Q: What does DFT-r2SCAN give for a neutral P monovacancy (VP) (site 2 of 4) in Hf₃ZrP₄ (P3m1) (simulation box of 32 atoms)?
A: The average nearest-neighbor outward relaxation at the defect site is 0.076 Å and the maximum atomic displacement in the host lattice is 0.088 Å.

Task: estimate the DFT-r2SCAN result for a neutral Zn monovacancy (VZn) (site 1 of 2) in Hg₃Zn₂Se₅ (Cm) (simulation box of 30 atoms).
Answer: average nearest-neighbor outward relaxation at the defect site -0.108 Å and maximum atomic displacement in the host lattice 0.244 Å

Q: What does DFT-r2SCAN give for a neutral Cs monovacancy (VCs) in cesium tetrachloroplatinate (P4/mmm) (simulation box of 28 atoms)?
A: The average nearest-neighbor outward relaxation at the defect site is 0.071 Å and the maximum atomic displacement in the host lattice is 0.156 Å.

Q: What does DFT-r2SCAN give for a neutral Si monovacancy (VSi) in Sc₂Co₂Si (P1̄) (simulation box of 30 atoms)?
A: The average nearest-neighbor outward relaxation at the defect site is -0.166 Å and the maximum atomic displacement in the host lattice is 0.264 Å.

Q: What does DFT-r2SCAN give for a neutral Ge monovacancy (VGe) in HfGe (Fm3̄m) (simulation box of 32 atoms)?
A: The average nearest-neighbor outward relaxation at the defect site is 0.042 Å and the maximum atomic displacement in the host lattice is 0.042 Å.

Q: What does DFT-r2SCAN give for a neutral vanadium monovacancy (v_V) (site 3 of 5) in V₁₄MoIr (P4/mmm) (simulation box of 32 atoms)?
A: The average nearest-neighbor outward relaxation at the defect site is -0.069 Å and the maximum atomic displacement in the host lattice is 0.073 Å.

Q: What does DFT-HSE06 give for neutral Cd on the Zn site (CdZn) in Mg₂CdZnO₄ (P4̄m2) (simulation box of 32 atoms)?
A: The average nearest-neighbor outward relaxation at the defect site is 0.163 Å and the maximum atomic displacement in the host lattice is 0.167 Å.

Q: What does r²SCAN+D3(BJ) give for a neutral Se monovacancy (VSe) (next to 2 Ni and 1 Rh) in RhNi₃Se₈ (P3̄m1) (simulation box of 36 atoms)?
A: The average nearest-neighbor outward relaxation at the defect site is 0.051 Å and the maximum atomic displacement in the host lattice is 0.102 Å.